DFT results

r2SCAN meta-GGA predicts that Mg$_{2}$SnS$_{4}$ (No. 65) has a theoretical bandgap energy of 1.69 eV. As measured, Mg2SnS4 (orthorhombic, Pnma) has a band gap of 2.05 eV (approximate).
GW (G0W0 from r²SCAN) gives Sr$_{2}$HfZrO$_{6}$ (No. 87) a theoretical bandgap energy of 6.09 eV.
HSE06 hybrid DFT predicts that H2Si2O (Pmmn) has a theoretical bandgap energy of 1.44 eV. As measured, H2Si2O (as-prepared planar siloxene) has an optical gap of 2.6 eV (approximate, as prepared, absorption taken as 1 minus reflection, diffuse reflectance).
HSE06 hybrid DFT predicts that Y2MgCBr4 (R-3m) has a theoretical bandgap energy of 1.62 eV.
DD-RSH-CAM with spin-orbit coupling predicts that Tl$_{3}$BiF$_{6}$ (No. 146) has a theoretical bandgap energy of 5.42 eV.
HSE06 hybrid DFT gives Pb$_{2}$(CO$_{3}$)I$_{2}$ (No. 14) a theoretical bandgap energy of 2.93 eV.
r²SCAN+D4 gives GeWO$_{4}$ (No. 15) a theoretical bandgap energy of 3.04 eV.
r²SCAN+rVV10 gives Na$_{2}$MgSn (No. 194) a theoretical bandgap energy of 0.13 eV.